crystal & system & method & remark & stiffness tensor element c44 [GPa] & stiffness tensor element c55 [GPa] & stiffness tensor element c66 [GPa] \\
\hline
polar orthorhombic (Pca21) HfO2 & (011) film at -2% biaxial strain, single domain, axis 1 the long one and 3 along the polarization as counted from fluorite & DFT-LDA & not checked against measurements & 96 & 110 & 155 \\
polar orthorhombic Hf₀.₇₅Zr₀.₂₅O₂ (space group 29) with cation-site Sr at 3.12% and compensating O vacancies on 1.56% of the O sublattice & fully relaxed, one Hf₂₃Zr₈SrO₆₃ special quasirandom structure (SQS), single-domain, x_1 along the long axis and x_3 along P, with P referenced to fluorite & r2SCAN meta-GGA & not checked against measurements & 90 & 83 & 119 \\
Si-alloyed polar Pca2₁ Hf₀.₅Zr₀.₅O₂ with Si on 3.12% of cation sites & fully relaxed, one Zr₁₆Hf₁₅SiO₆₄ special quasirandom structure (SQS), single-domain, x_1 along the long axis and x_3 along P, with P referenced to fluorite & r²SCAN+rVV10 & not checked against measurements & 91 & 93 & 127 \\
Ge-alloyed polar Pca2₁ ZrO₂ with Ge on 6.25% of cation sites & (111)-oriented film, ε = -1% (biaxial), one Zr₃₀Ge₂O₆₄ special quasirandom structure, monodomain, x1 along the long cell axis, x3 along P referenced to fluorite & r2SCAN meta-GGA & not checked against measurements & 79 & 57 & 100 \\